* single silicon vacancy near the boundary between SiO2 and (001) Si0.75Ge0.25 epitaxially strained to Si, at a depth of 0.9 Å in the Si0.75Ge0.25 from interface 1: HISS (remark: one site in one model; shallow levels aren't counted; the defect moves or rebonds away from this site; includes a wider rearrangement of the stack) lowest-energy charge state with the Fermi level at the Si0.75Ge0.25 valence band edge 0.00 e, equilibrium charge state with E_F at the conduction band edge of Si0.75Ge0.25 -1 e
* Si vacancy near the interface in a HfO2/SiO2/Si0.75Ge0.25(001) stack, Si0.75Ge0.25 strained to Si, distance into Si0.75Ge0.25 from interface 4 of 4.5 Å, interface 4 being the lower (001) face of Si0.75Ge0.25 against SiO2, neighbours 1 Ge + 3 Si: HISS (remark: one site in one model; shallow levels aren't counted; includes a wider rearrangement of the stack) lowest-energy charge state with the Fermi level at the Si0.75Ge0.25 valence band edge 1 e, equilibrium charge state with E_F at the conduction band edge of Si0.75Ge0.25 -2 e
* N on Si's site near the interface of pseudomorphic Si0.75Ge0.25 on Si(001), 0.3 Å deep in Si, measured from interface 1: TASK (remark: one site in one model; shallow levels aren't counted) lowest-energy charge state with the Fermi level at the Si0.75Ge0.25 valence band edge 0.00 e, equilibrium charge state with E_F at the conduction band edge of Si0.75Ge0.25 -1 e